Calculated properties

Compound  Case  Functional  Remark  Result
CHCCHCC adsorbed on (110)-oriented, Al/Ir-terminated IrAl after predeposition of 15.6 Al atoms per nm²  1.02 nm² cell  rev-vdW-DF2  the surface itself rearranges  work function change on adsorption -0.43 eV; highest harmonic wavenumber of the adsorbate 3001 cm-1
CH3C(O)2CHC(CH3)O on Pt(111)  -  rev-vdW-DF2  -  shortest bond from adsorbate O to surface Pt 2.00 Å; shortest bond from adsorbate C to surface Pt 2.08 Å; longest C-C bond length within the adsorbate 1.60 Å; longest C-O bond length within the adsorbate 1.40 Å
bare Ir(111) surface  band of the antisymmetric C-H stretch of CH3 bonded to N (the 2nd highest in wavenumber of 3 such; 8 modes per cell) at the reacting site after the step Hf(NMe2)4 → Hf(NMe2)3* + NMe2*, 1.0 nm² cell  r2SCAN+rVV10  such values missed their lab check in r2SCAN+rVV10; the product may have lower forms  harmonic wavenumber (intensity-weighted mean) 3009 cm-1; anharmonic wavenumber (Morse estimate) 2873 cm-1; harmonic wavenumber with D in place of H 2229 cm-1
amorphous In-Ga-Zn-O (In:Ga:Zn = 1:4:1)  O atom (bonded to 1 In, 1 Ga and 2 Zn; 3.46 Å from the defect) at interstitial H (charge +1; as a hydroxyl; nearest metals Ga at 2.3 Å, Zn at 2.4 Å, Zn at 2.4 Å, Ga at 2.7 Å and Ga at 3.0 Å)  LAK on r2SCAN geometries  such values missed their lab check; a learned potential made the glass  quadrupole coupling C_Q of ¹⁷O 1.90 MHz